Computed values

compound; space group; system; method; remark; result
hydrolysis of the In–N bond in the InN cluster model In(OH)F(H2O)-NHIn(OH)2(H2O) by H2O in aqueous solution; -; neat H₂O, hydrolytic route, 3 added explicit H₂O; PBE0-D3(BJ)/SMD//B3LYP-D4; "this method missed its lab check; the metal has fewer neighbors than in many solids, so may react far more easily than its film; the metal may hold too few waters; ωB97M-V's barriers on metals are below measured ones; forms with a further bridge, which can be much lower, were left out"; "Gibbs free energy barrier at 25 °C (largest rise from the reactants or any preceding minimum) 57.2 kJ mol⁻¹; per-bond log10 TST rate (rate in s⁻¹) in water alone at T = 25 °C 2.8"
freestanding (001)-oriented tetragonal Hf0.5Zr0.5O2 (P42/nmc) thin film with a thickness of 2 cation layers; -; indices based on a 3.6 × 3.6 × 5.2 Å unit cell, layered Hf/Zr ordering, 2 adsorbed H2O per face, 26 Å² surface cell; HSE06 on r²SCAN+rVV10 geometries; "not checked against measurements; it may have no barrier to the lower form; only metastable"; energy with respect to the bulk monoclinic (P21/c) phase and isolated H2O at 0 K 230.0 meV per cation
non-crystalline HfO2 carrying 6.7 OH per nm² of surface; -; "Al atom (in CH4AlO; bonded to O and C, and to 2 O of the surface) of the adsorbed product of the step O-AlMe2* + H2O → O-AlMe(OH)* + CH4 (earlier: AlMe3 monomer binds at O-H and loses Me as CH4), at a coverage of 0.84/nm²"; HSE06 ΔSCF on r²SCAN+rVV10 geometries; "its lab check passed, but had no case like this; one small patch, and a learned potential made the glass; its calibration, in a metal, may not carry over; the product may have lower forms"; Al 2p3/2 BE (vs. E_vac of the adsorbate-free surface, one-point calibration to experiment) 78.27 eV
elementary reaction Mo(C6H6)(CO)3(ads) → Mo(cyclo[CCHCHCHCHCH])(CO)3(ads) + H(ads) on Mo(110) bearing 1.7 pre-adsorbed C6H6 per nm²; -; supercell area of 1.75 nm²; harmonic transition-state theory on optB88-vdW//rev-vdW-DF2; "the same calculation in rev-vdW-DF2 missed its lab check on clean surfaces' barriers; the barrier may be too high, as the path starts above the reactants' lowest state; may be too fast, as any rise to the separated fragments isn't counted"; "lg(k_fwd/s⁻¹) at 200 °C -8.4; lg(k_fwd/s⁻¹) at 300 °C -4.5; lg(k_fwd/s⁻¹) at 400 °C -1.8; common logarithm of the reaction probability per surface collision from the gas phase at 300 °C, layer blocking not included 0.0"
Zn4SeS3; P-43m, no. 215; point defect F_Se, chemically ordered alloy; DD-RSH-CAM; this method missed its lab check; "(+/−) charge transition level above the VBM 2.83 eV; (+/−) charge transition level below the CBM 0.88 eV"
Ge-doped cubic BN (F-43m) with 3.12% of the N sites substituted (2.7×10²¹ cm⁻³); -; regular array of uncharged dopant atoms, r2SCAN-optimized cell of the undoped host, site point group 3m, spin-orbit effects omitted; DFT-r2SCAN; "not checked against measurements; another form is close in energy, and other methods may prefer it"; "calculated mean energy of the lowest minority-spin Ge p level in the gap (above the valence band edge) 2.01 eV; calculated bottom of the lowest minority-spin Ge p level in the gap (above the valence band edge) 1.77 eV; calculated top of the lowest minority-spin Ge p level in the gap (above the valence band edge) 2.27 eV; filling of the lowest minority-spin Ge p level in the gap 100 %; share on Ge of the lowest minority-spin Ge p level in the gap 35 %"
GaN; -; In_Ga-Si_Ga, charge +1, C1 symmetry, local vibrational mode: the 3rd highest of 7, mainly a stretch of N-Si; PBEsol at r²SCAN's lattice; may lie within the host's longitudinal optical band; harmonic wavenumber ν̃ 753 cm^-1
α-cristobalite SiO2(101) at a coverage of 4.9 NH2 nm⁻²; -; band of the antisymmetric N-H stretch of weakly hydrogen-bonded NH2 bonded to Si (2 modes per cell) at the reacting site after the step N-H* + HfCl4 → N-HfCl3* + HCl, 1.6 nm² surface cell; HSE06-D3(BJ); "one of several forms of this termination; the product may have lower forms"; average bond length for the stretching mode 1.010 angstrom
a-Hf2Si2O5N2; -; reaction Si-O + HBr → Si-Br + H-O of one molecule with one Si-O bond, at one 1.6 Å bond picked for a low transition state and for a low product, with the attacked Si bonded to 3 O and 1 N, and the leaving O to 1 Si and 1 Hf at an angle of 137° to the bond, in the product; r²SCAN+rVV10; "a learned potential made the glass; other bonds change too; the attacked bond doesn't fully break"; "Bader charge on Si at the site of attack 3.11 e; Bader charge on the leaving O atom -1.41 e; net atomic charge of the molecule's Br from Bader analysis -0.66 e; net Bader charge on the transferring H 0.66 e"
CoAl; Pm-3m; in compression along [111], other stresses relaxed; DFT-r2SCAN; -; "length of the most stretched Co–Al bond at 10% compressive strain 2.456 angstrom; length of the most stretched Co–Al bond at 12% compressive strain 2.459 angstrom; length of the most stretched Co–Al bond at 14% compressive strain 2.463 angstrom; length of the most stretched Co–Al bond at 16% compressive strain 2.468 angstrom"
VSi2; P6222, no. 180; B_i-Va_V, in a hole beside the vacant site; r²SCAN + defect scattering theory; "not checked against measurements; only the initial slope, as a whole at.% may add far less"; "average residual resistivity per at.% over crystal directions, dilute limit 87.8 μΩ cm per at.%; a-axis residual resistivity per atomic percent in the dilute limit 110 μΩ cm per at.%; dilute-limit defect resistivity per at.% for current along c 43.8 μΩ cm per at.%"
amorphous oxide with a metal composition of In:Ga:Zn = 2:1:1; -; "Zn atom (bonded to 5 O; 2.85 Å from the defect) at interstitial H (charge -1; as H on metal; nearest metals In at 1.8 Å, In at 2.7 Å, Zn at 2.8 Å, Zn at 2.9 Å and Zn at 3.5 Å)"; DFT-r2SCAN; "such values missed their lab check; a learned potential made the glass; usually not the lowest form at this charge"; "⁶⁷Zn quadrupolar coupling constant C_Q -23.1 MHz; quadrupolar asymmetry parameter ηQ 0.75"
the aqueous cleavage of the Si-Si bond of SiF3-SiH3 (a cluster model of silicon) by HF with H3O⁺; -; 3 further explicit waters, etchant at 1 mol/L, its parts already together, associative path; ωB97M-V/SMD//B3LYP-D4; "this method missed its lab check; the change with temperature is unreliable"; "Gibbs free energy barrier at 80 °C (largest rise from the reactants or any preceding minimum) 145.7 kJ mol⁻¹; decadic logarithm of the Eyring–Polanyi rate per bond in s⁻¹ at 80 °C with the pre-formed etchant complex at 1 mol dm⁻³ -8.7"
amorphous oxide with a metal composition of In:Ga:Zn = 3:2:1; -; "Ga atom (with a share of the trapped electrons; neighbours O at 1.86, 1.93 and 2.14 Å; nearest metal Zn at 2.33 Å; 1.82 Å from the defect) at an O vacancy holding one H (charge -1; as H on metal; the missing O was bonded to 1 In, 1 Ga and 2 Zn; nearest metals Ga at 1.8 Å, Zn at 1.8 Å, In at 2.4 Å, Zn at 2.4 Å and Ga at 2.6 Å)"; r²SCAN ΔSCF; "not checked against measurements; a learned potential made the glass; it may ionize in a larger cell; metals trap two of the electrons, and in HSE06 such forms are almost never as stable as charge +1; without the cell's charged background, about 0.2 eV higher per unit of positive charge"; core-electron binding energy shift ΔCEBE of Ga 2p from the Ga mean in the defect-free film -0.68 eV
AgCl(100) facet; -; top Ag atom (originally bonded to 4 Cl) carrying 1 C2H5 (the surface has 1 Cl fewer), 1.81 nm² supercell; r²SCAN+rVV10; "a state may be metastable; the whole slab distorted, so it may not be the real surface"; "Bader partial charge on the silver atom 0.38 e; summed ligand Bader charge -0.07 e; distance the Ag atom is displaced outwards -0.01 angstrom; shortest Ag-surface bond distance, d_min 2.51 angstrom; number of surface bonds retained by the Ag atom 1"
a free-standing (100) film of 6 cation layers cut from polar orthorhombic (Pca21) HfO2; -; polar axis c, 1×2 cell, bare, doped with 1 La for Hf and 1 F for O per 51 Å² cell, dopants in the middle layers; r²SCAN+rVV10; not checked against measurements; "energy of solution of La from hexagonal La2O3 and HF, releasing monoclinic HfO2 and H2O -0.102 eV per La; absolute value of the change in the vacuum potential jump on dopant incorporation 0.11 eV"